## C<sub>2</sub>H<sub>4</sub>FNS (P-1), P = 2 GPa
HSE06+D3 results
remark: doubtful: two programs disagree under rev-vdW-DF2
min. H–1NN distance: 1.012 angstrom

## C<sub>7</sub>H<sub>4</sub>NiO<sub>2</sub>S<sub>7</sub> (C2/c)
r2SCAN+D3(BJ) results
min. H–1NN distance: 1.088 angstrom
largest H–ligand distance in the first coordination shell: 1.092 angstrom

## C4H7BrINTe2 (Cc)
HSE06 results
min. H–1NN distance: 1.085 angstrom
largest H–ligand distance in the first coordination shell: 1.095 angstrom

## C<sub>24</sub>H<sub>16</sub> (P2<sub>1</sub>)
rVV10 results
min. H–1NN distance: 1.088 angstrom
largest H–ligand distance in the first coordination shell: 1.092 angstrom

## C7H8S (P21)
HSE06+D3 results
min. H–1NN distance: 1.081 angstrom
largest H–ligand distance in the first coordination shell: 1.342 angstrom

## C<sub>14</sub>H<sub>10</sub>N<sub>4</sub>S<sub>4</sub> (C2/m)
r2SCAN+D3(BJ) results
min. H–1NN distance: 1.023 angstrom
largest H–ligand distance in the first coordination shell: 1.082 angstrom

## C<sub>10</sub>H<sub>10</sub>Br<sub>2</sub>N<sub>2</sub>Pd (C2/m)
r2SCAN+rVV10 results
min. H–1NN distance: 1.083 angstrom
largest H–ligand distance in the first coordination shell: 1.085 angstrom

## C6NH6Br3 (P21/m)
r2SCAN+D3(BJ) results
min. H–1NN distance: 1.036 angstrom
largest H–ligand distance in the first coordination shell: 1.084 angstrom

## C<sub>20</sub>H<sub>14</sub>N<sub>2</sub>S<sub>6</sub> (P2<sub>1</sub>/c)
r2SCAN+D3(BJ) results
min. H–1NN distance: 1.082 angstrom
largest H–ligand distance in the first coordination shell: 1.089 angstrom

## C<sub>6</sub>H<sub>8</sub>As<sub>2</sub> (P2<sub>1</sub>/c)
r2SCAN+D3(BJ) results
min. H–1NN distance: 1.090 angstrom
largest H–ligand distance in the first coordination shell: 1.094 angstrom

## KH<sub>2</sub>PO<sub>3</sub>S (Cm), biaxially strained by +3% in the (001) plane
PBEsol results
remark: doubtful
min. H–1NN distance: 1.045 angstrom
largest H–ligand distance in the first coordination shell: 1.045 angstrom

## C4H8N2OS (P21/c)
r2SCAN+D3(BJ) results
min. H–1NN distance: 1.013 angstrom
largest H–ligand distance in the first coordination shell: 1.096 angstrom